compound	symmetry	functional	result
LiZnN	F-43m	r2SCAN+rVV10	net magnetic moment μ 0.00 Bohr magnetons per atom
Al$_{2}$CuHf$_{4}$	Cmmm	r²SCAN	net magnetic moment μ 0.00 Bohr magnetons per atom
BaMg2In2N4	P-3m1	r²SCAN	calculated electronic band gap 0.76 eV
ZnCs2Cl2F2	I4/mmm	r2SCAN+rVV10	formation energy from the elements -2.38 eV per atom
Ce4Ni15Al5	Cmmm	r²SCAN	formation energy from the elements -0.47 eV per atom
cubic pyrochlore Os$_{2}$Ca$_{2}$O$_{7}$	-	r²SCAN	net magnetic moment μ 0.00 Bohr magnetons per atom
NiBaC$_{2}$	P4/nmm	r2SCAN+rVV10	bulk modulus B$_{0}$ 66 GPa
Fe$_{3}$MnN	P4/mmm	r²SCAN	crystallographic density D$_{x}$ 7.04 g/cm^3; energy relative to the most stable decomposition products 57 meV atom⁻¹; cohesive energy 4.58 eV per atom; total density of states (TDOS) at E$_{F}$ 0.51 per eV per atom